DFT results

Au2AgNiIn2 in C2, monoclinic by DFT (PBEsol) => density of states within about 0.2 eV of the Fermi level 0.448 states/eV per atom
LaIr3B2 in P6/mmm, hexagonal by LDA (VWN) => density of states within about 0.2 eV of the Fermi level 0.386 states/eV per atom
Ru2Ga2Ge in P-3m1 by r2SCAN meta-GGA => density of states within about 0.2 eV of the Fermi level 0.474 states/eV per atom, Drude plasma energy (mean over directions) 5.085 eV, Drude plasma energy (in the basal plane) 5.407 eV, Drude plasma energy (along c) 4.371 eV, resistivity times mean free path, ρλ (mean over directions) 11.50 10⁻¹⁶ Ω m², resistivity times mean free path, ρλ (in the basal plane) 10.51 10⁻¹⁶ Ω m²
Fe2Co in I4/mmm, tetragonal, P = 4 GPa by AM05 => density of states within about 0.2 eV of the Fermi level 0.583 states/eV per atom, mean Fermi velocity 4.324 10⁵ m/s, spin polarisation near the Fermi level -46.78 %, largest spin moment on one atom 2.542 μB
HfNb2Mn in Immm, orthorhombic by r2SCAN meta-GGA => density of states within about 0.2 eV of the Fermi level 0.744 states/eV per atom, mean Fermi velocity 4.156 10⁵ m/s
RhCu2Al in P4/mmm, tetragonal by HSEsol => density of states within about 0.2 eV of the Fermi level 0.180 states/eV per atom, mean Fermi velocity 8.392 10⁵ m/s
MgLaAg2Zn2 in P-3m1, trigonal by r2SCAN meta-GGA => density of states within about 0.2 eV of the Fermi level 0.643 states/eV per atom
Pb2Te3 in R-3m, rhombohedral by rev-vdW-DF2 => density of states within about 0.2 eV of the Fermi level 0.850 states/eV per atom